{"compound": "initially bare Mo(110), after adsorbing 1.2 F per nm²", "system": "0.84 nm² cell", "method": "r2SCAN+rVV10", "remark": "from a provisional projection", "bond-averaged F-Mo ICOHP for added F atoms with Mo coordination number 3 [eV]": -1.84, "average F–Mo ICOBI of added F atoms coordinated to 3 Mo": 0.20}